Calculated properties

Formula; Space group; Method; Calculated bandgap energy [eV]
Ta4VC4; No. 87; r2SCAN; 0.00